vdW-DF run on hexagonal SnAuLa (P6_3mc, no. 186), biaxially strained by -2% in the (0001) plane (remark: doubtful: the average over energy may be far from the value at the Fermi level itself, and can even change the other way) finished: electronic DOS in a window of about ±0.2 eV centered on the Fermi energy = 0.328 states/eV per atom
r2SCAN+rVV10 run on tetragonal CuCoBaP2 (I-4m2, no. 119) finished: electronic DOS in a window of about ±0.2 eV centered on the Fermi energy = 0.737 states/eV per atom
HSE06 run on hexagonal NbZr3C2N2 (P-6m2, no. 187) finished: electronic DOS in a window of about ±0.2 eV centered on the Fermi energy = 0.318 states/eV per atom
OFR2 run on tetragonal ZnSr2Ba (P4/mmm, no. 123) finished: electronic DOS in a window of about ±0.2 eV centered on the Fermi energy = 1.165 states/eV per atom, mean Fermi velocity ⟨vF⟩ = 2.982 10⁵ m/s
optB88-vdW run on L12 Rh3V, +2.4% [001] uniaxial strain finished: electronic DOS in a window of about ±0.2 eV centered on the Fermi energy = 0.663 states/eV per atom, mean Fermi velocity ⟨vF⟩ = 4.577 10⁵ m/s, energy relative to the unstrained structure = 7.178 meV per atom, axial stress under uniaxial loading (tensile positive) = 7.152 GPa
PBEsol run on orthorhombic CuPtSbS2 (Cmc2_1, no. 36) finished: electronic DOS in a window of about ±0.2 eV centered on the Fermi energy = 0.176 states/eV per atom, polycrystalline shear modulus in the Voigt-Reuss-Hill approximation = 41.41 GPa, E_Hill = 110.5 GPa, Poisson's ratio (Hill) = 0.335, longitudinal sound velocity vl (polycrystalline) = 4.589 km s⁻¹, aggregate shear-wave velocity VS = 2.289 km s⁻¹
WC run on trigonal Al3CuTi (P3m1, no. 156) finished: electronic DOS in a window of about ±0.2 eV centered on the Fermi energy = 0.610 states/eV per atom
HISS run on tetragonal Cd3La2Ca (P4/mmm, no. 123) finished: electronic DOS in a window of about ±0.2 eV centered on the Fermi energy = 0.700 states/eV per atom